First-principles data

Q: What does HSE06 hybrid DFT give for Cu_Si in 3C-silicon carbide (3C polytype, charge 0, spin 3/2, about Td symmetry, nucleus: C with 3 Si at 1.86 Å and 1 Cu at 2.01 Å, 2.01 Å from the atom with the most spin, mean of 4 alike)?
A: The A_iso(¹³C) is 21.1 MHz, the axial component b of the carbon-13 hyperfine tensor (A∥ = a + 2b) is 11.8 MHz, the net unpaired spin inside the atomic Voronoi polyhedron is 0.410 electrons, the site-projected net spin of s character (PAW sphere) is 0.016 electrons and the atomic p spin population ρp (PAW sphere) is 0.221 electrons.

Q: What does DD-PBE0 on HSE06 geometries give for the As_C–Mg_C center in diamond (carbon) (charge 0, spin 1/2, about C3v symmetry, nucleus: C with 4 C at 1.54 to 1.57 Å, 3.4 Å from the atom with the most spin, mean of 3 alike)?
A: The A_iso(¹³C) is 10.3 MHz, the axial component b of the carbon-13 hyperfine tensor (A∥ = a + 2b) is 0.67 MHz and the net unpaired spin inside the atomic Voronoi polyhedron is 0.006 electrons.